DFT results

CaTiO$_{3}$ (perovskite, 8 f.u.) with Na-for-Ca substitution (×2) and O vacancy (×1), most stable configuration found, fully relaxed, P1 symmetry, pseudocubic a ≤ b ≤ c by PBEsol on r2SCAN+rVV10 geometries (remark: not checked against measurements) => average sodium Born charge along a 1.10 e, average Na Born charge Z* parallel to b 1.05 e, average dynamical effective charge of sodium in the c direction 1.13 e, average calcium Born charge along a 2.39 e, average Ca Born charge Z* parallel to b 2.42 e, average dynamical effective charge of calcium in the c direction 2.50 e